DFT results

Co₂NiPt₂ [No. 44], (001) in-plane biaxial strain of -2.25% / DFT-PBEsol / unit-cell parameter a: 2.574 Å / length of lattice vector b: 3.481 Å / cell parameter along the c axis: 13.66 Å / D_calc: 15.38 g/cm³ / mean nearest-neighbour distance: 2.464 Å / smallest first-neighbour distance of nickel: 2.371 Å
alpha-BaCu₂Se₂, +2.4% biaxial strain in (001), no Poisson relaxation / DFT-PBEsol / harmonic mean of the directional hole effective masses: 0.252 m₀ / ΔE vs. the undeformed cell: 10.43 meV per atom / average in-plane stress (σ_xx + σ_yy)/2 (tensile > 0): 3.184 GPa